formula & case & functional & remark & Bader charge of the reacting O atom at the transition state [e] & Bader charge of the reacting H atom at the transition state [e] & Bader charge of the reacting Hf atom at the transition state [e] & Bader charge of the reacting N atom at the transition state [e] \\
\hline
amorphous HfO₂ with 6.7×10¹⁴ OH/cm² & reaction O-H* + Hf(NMe2)4 → O-Hf(NMe2)3* + HNMe2 (Hf(NMe2)4 = tetrakis(dimethylamido)hafnium) at a full inhibitor layer of isopropanol (bound by iPrOH + OH* → C3H7O* + H2O; 5.0 per nm²), less one molecule per cell,, 1.19 nm² surface unit cell & r2SCAN+rVV10 & one patch of a glass that a learned potential made & -1.32 & 0.55 & 2.48 & -1.25 \\